Simulation summary

transition-state theory on r2SCAN+rVV10 run on Si4O5N2 with an amorphous structure, one Ar atom, at one cell's bottleneck, in a ring of 7 Si, 3 N and 4 O atoms, centred 2.16 Å from the nearest atom of the undisturbed glass, closest contact Ar to O 2.50 Å (remark: not checked against measurements; a learned potential made the glass; uncertain by an order of magnitude or more; a real film may be far more permeable) finished: log10 of that cell's dilute-gas permeability in mol/(m s Pa) at 25 °C = -57.4, log10 of that cell's dilute-gas permeability in mol/(m s Pa) at 200 °C = -41.5, log10 of that cell's dilute-gas permeability in mol/(m s Pa) at 400 °C = -33.4, log10 of that cell's dilute-gas permeability in mol/(m s Pa) at 900 °C = -25.3
transition-state theory on r2SCAN+rVV10 run on compacted amorphous SiO2, one H2 molecule, at one cell's bottleneck, in a ring of 10 Si and 10 O atoms, centred 2.13 Å from the nearest atom of the undisturbed glass, closest contact H to O 2.19 Å (remark: not checked against measurements; the glass is a bond-switching model; uncertain by an order of magnitude or more; a real film may be far more permeable) finished: log10 of that cell's dilute-gas permeability in mol/(m s Pa) at 25 °C = -22.5, log10 of that cell's dilute-gas permeability in mol/(m s Pa) at 200 °C = -19.0, log10 of that cell's dilute-gas permeability in mol/(m s Pa) at 400 °C = -17.2, log10 of that cell's dilute-gas permeability in mol/(m s Pa) at 900 °C = -15.2
transition-state theory on PBE0-D3(BJ) on r2SCAN+rVV10 geometries run on OSG (SiCOH) with two methyl groups per three Si atoms (modeled as Si27C18O45H54), one Ne atom (remark: not checked against measurements; the glass is a bond-switching model; uncertain by an order of magnitude or more; a real film may be far more permeable; in some cells a lower path may be missing, or the top is approximate, as no saddle converged) finished: log₁₀[P/(mol m⁻¹ s⁻¹ Pa⁻¹)] for the dilute gas at 25 °C, 5-cell median = -14.5, log₁₀[P/(mol m⁻¹ s⁻¹ Pa⁻¹)] for the dilute gas at 200 °C, 5-cell median = -13.9, log₁₀[P/(mol m⁻¹ s⁻¹ Pa⁻¹)] for the dilute gas at 400 °C, 5-cell median = -13.6
transition-state theory on r2SCAN+rVV10 run on SiOCN glass (H atomic fraction 11%, model stoichiometry Si40O40N18C10H14), one CO2 molecule, at one cell's bottleneck, in a ring of 8 Si, 1 C, 2 N and 5 O atoms, centred 2.17 Å from the nearest atom of the undisturbed glass, closest contact C to H 2.35 Å (remark: not checked against measurements; the glass is a bond-switching model; may hold only below about 10^3 Pa; for the intact gas, which may also react with the glass; uncertain by an order of magnitude or more; a real film may be far more permeable) finished: log10 of that cell's dilute-gas permeability in mol/(m s Pa) at 25 °C = -15.7
transition-state theory on r2SCAN+rVV10 run on Si32C16O48H32 supercell representing OSG (SiCOH) with one CH2 bridge per three oxygen bridges, one Kr atom, at one cell's bottleneck, in a ring of 11 Si, 3 C and 8 O atoms, centred 0.95 Å from the nearest atom of the undisturbed glass, closest contact Kr to H 2.43 Å (remark: not checked against measurements; the glass is a bond-switching model; uncertain by an order of magnitude or more; a real film may be far more permeable) finished: log10 of that cell's dilute-gas permeability in mol/(m s Pa) at 200 °C = -31.6, log10 of that cell's dilute-gas permeability in mol/(m s Pa) at 400 °C = -26.5
transition-state theory on rev-vdW-DF2 on r2SCAN+rVV10 geometries run on non-crystalline silicon oxycarbide containing 9 atom % C but no H (simulation cell Si42C10O64), one Kr atom (remark: not checked against measurements; the glass is a bond-switching model; may hold only below about 10^4 Pa; uncertain by an order of magnitude or more; a real film may be far more permeable) finished: log₁₀[P/(mol m⁻¹ s⁻¹ Pa⁻¹)] for the dilute gas at 25 °C, 5-cell median = -40.0
transition-state theory on rev-vdW-DF2 on r2SCAN+rVV10 geometries run on amorphous carbon hydrogenated to 36 at.% H (model composition C96H54), one CO2 molecule (remark: not checked against measurements; the glass is a bond-switching model; for the intact gas, which may also react with the glass; uncertain by an order of magnitude or more; a real film may be far more permeable) finished: log₁₀[P/(mol m⁻¹ s⁻¹ Pa⁻¹)] for the dilute gas at 200 °C, 5-cell median = -37.7, log₁₀[P/(mol m⁻¹ s⁻¹ Pa⁻¹)] for the dilute gas at 400 °C, 5-cell median = -31.2
transition-state theory on r2SCAN+rVV10 run on PSG with a 1:8 P:Si atomic ratio (modeled as Si32P4O74), one CO molecule, at one cell's bottleneck, in a ring of 9 Si, 1 P and 10 O atoms, centred 2.13 Å from the nearest atom of the undisturbed glass, closest contact C to O 2.47 Å (remark: not checked against measurements; the glass is a bond-switching model; uncertain by an order of magnitude or more; a real film may be far more permeable) finished: log10 of that cell's dilute-gas permeability in mol/(m s Pa) at 25 °C = -28.0, log10 of that cell's dilute-gas permeability in mol/(m s Pa) at 200 °C = -23.4, log10 of that cell's dilute-gas permeability in mol/(m s Pa) at 400 °C = -21.0, log10 of that cell's dilute-gas permeability in mol/(m s Pa) at 900 °C = -18.5
transition-state theory on r2SCAN+rVV10 run on hydrogenated amorphous silicon, with 10% H (modelled as H12Si108), one Ar atom, at one cell's bottleneck, in a ring of 12 Si atoms, centred 1.52 Å from the nearest atom of the undisturbed glass, closest contact Ar to H 2.39 Å (remark: not checked against measurements; a learned potential made the glass; bonds of the glass change; uncertain by an order of magnitude or more; a real film may be far more permeable) finished: log10 of that cell's dilute-gas permeability in mol/(m s Pa) at 25 °C = -90.2, log10 of that cell's dilute-gas permeability in mol/(m s Pa) at 200 °C = -62.1, log10 of that cell's dilute-gas permeability in mol/(m s Pa) at 400 °C = -47.8
transition-state theory on r2SCAN+rVV10 run on 7 at.% F-doped silica glass (SiOF) modeled as Si36F8O68, one Xe atom, at one cell's bottleneck, in a ring of 10 Si and 10 O atoms, centred 1.17 Å from the nearest atom of the undisturbed glass, closest contact Xe to F 2.80 Å (remark: not checked against measurements; the glass is a bond-switching model; uncertain by an order of magnitude or more; a real film may be far more permeable) finished: log10 of that cell's dilute-gas permeability in mol/(m s Pa) at 25 °C = -45.2, log10 of that cell's dilute-gas permeability in mol/(m s Pa) at 200 °C = -33.8, log10 of that cell's dilute-gas permeability in mol/(m s Pa) at 400 °C = -27.9, log10 of that cell's dilute-gas permeability in mol/(m s Pa) at 900 °C = -22.0
transition-state theory on rev-vdW-DF2 on r2SCAN+rVV10 geometries run on Si40C44H60 model of a-SiC:H at 42 at% H, one H2O molecule (remark: not checked against measurements; the glass is a bond-switching model; uncertain by an order of magnitude or more; a real film may be far more permeable; in some cells a lower path may be missing, or what the saddle joins is unconfirmed, or the barrier is only a lower bound for its path) finished: log₁₀[P/(mol m⁻¹ s⁻¹ Pa⁻¹)] for the dilute gas at 200 °C, 5-cell median = -27.8, log₁₀[P/(mol m⁻¹ s⁻¹ Pa⁻¹)] for the dilute gas at 400 °C, 5-cell median = -24.1
transition-state theory on rev-vdW-DF2 on r2SCAN+rVV10 geometries run on amorphous HfSiO4, one H2O molecule (remark: not checked against measurements; a learned potential made the glass; may hold only below about 10^-9 Pa; for the intact gas, which may also react with the glass; uncertain by an order of magnitude or more; a real film may be far more permeable; in some cells a lower path may be missing, or the barrier is only a lower bound for its path, or the gas only turns or shifts at the saddle, or one of the path's saddles is unconfirmed, so the barrier may be too low) finished: log₁₀[P/(mol m⁻¹ s⁻¹ Pa⁻¹)] for the dilute gas at 25 °C, 5-cell median = -27.0